DFT results

* Zr in place of one Si atom 4.5 Å below the Si-terminated CoSi2(111) surface: BEEF-vdW on rescaled rev-vdW-DF2 geometries (remark: the same calculation in rev-vdW-DF2 missed its lab check on pure metals; the thin clean slab is slightly more stable with its upper planes slid) E_f(Zr_Si) with respect to solid Zr and Si 0.49 eV, segregation energy ΔE_seg referenced to a like site 6.1 Å beneath the surface (negative values favour this site) -0.04 eV